Simulation summary

Formula  System  Theory  Remark  Result
amorphous-phase InGaZnO4  O atom (of a hydroxyl; neighbours Ga at 1.89 Å (which has 4 O), Zn at 2.01 Å (5 O); H at 0.971 Å; 0.97 Å from the defect) at interstitial H (charge +1; as a hydroxyl; nearest metals Zn at 2.2 Å, Ga at 2.4 Å, In at 2.7 Å, Ga at 2.8 Å and In at 2.9 Å)  r2SCAN with a full core hole  such values missed their lab check; a learned potential made the glass  shift of the onset of the O K-edge absorption (relative to the same atom without the defect) 1.55 eV; shift of the centroid of the O K-edge absorption (relative to the same atom without the defect) 0.59 eV
α-cristobalite SiO2(101) with 4.9 single silanols per nm²  etch step (*O)3SiF + NH3(g) → (*O)2SiF(NH2) + *OH (NH3 breaking the Si-O back bond), 1.63 nm² cell  transition-state theory on HSE06-D3(BJ)//r2SCAN+rVV10  r2SCAN+rVV10 missed its lab check on barriers; a higher saddle may lie on the way  log10 of the rate of crossing the barrier in s⁻¹ (from the gas at 1 Torr, per free site, 250 °C) -8.5; log10 of the rate of crossing the barrier in s⁻¹ (from the gas at 1 Torr, per free site, 600 °C) -4.2; log10 of the rate constant of crossing the barrier in s⁻¹ (from the adsorbed state, 25 °C) -18.1; log10 of the rate constant of crossing the barrier in s⁻¹ (from the adsorbed state, 250 °C) -5.3; log10 of the rate constant of crossing the barrier in s⁻¹ (from the adsorbed state, 600 °C) 1.6